Computed values

Task: estimate the r2SCAN result for LiRuGa$_2$ (Fm$\bar{3}$m).
Answer: electronic density of states near the Fermi level (within about 0.2 eV) 0.391 states/eV per atom and ⟨v$_F$⟩ 7.402 10⁵ m/s

Q: What does r2SCAN give for LiMg$_7$ (P$\bar{6}$m2)?
A: The electronic density of states near the Fermi level (within about 0.2 eV) is 0.332 states/eV per atom.

Task: estimate the r2SCAN+D3(BJ) result for GeHg$_2$SnO$_5$ (P3m1).
Answer: electronic density of states near the Fermi level (within about 0.2 eV) 0.157 states/eV per atom

Q: What does LDA give for PtCu$_3$Sn$_4$ (P2/m) ((010) biaxial strain, ε$_∥$ = +2%, ε$_⊥$ = 0)?
A: The electronic density of states near the Fermi level (within about 0.2 eV) is 0.347 states/eV per atom, the strain-induced change in total energy is 10.70 meV/atom and the average of the two in-plane principal stresses (tension taken as positive) is 4.340 GPa.

Task: estimate the WC result for a 2D sheet of TaAsCl.
Answer: electronic density of states near the Fermi level (within about 0.2 eV) 0.491 states/eV per atom

Task: estimate the PBEsol result for MnP-type FeAs (Pnma) (-1.5% biaxial strain in the (001) plane) (remark: doubtful).
Answer: electronic density of states near the Fermi level (within about 0.2 eV) 0.316 states/eV per atom and strain-induced change in total energy 5.895 meV/atom

Q: What does LDA give for SrCoPO$_2$ (P4/mmm)?
A: The electronic density of states near the Fermi level (within about 0.2 eV) is 0.804 states/eV per atom, the spin polarization around the Fermi energy is -42.10 % and the largest on-site spin moment is 0.865 μ_B.

Q: What does PBEsol give for PtWSi (P$\bar{6}$2m) (at p = 3 GPa)?
A: The electronic density of states near the Fermi level (within about 0.2 eV) is 0.509 states/eV per atom.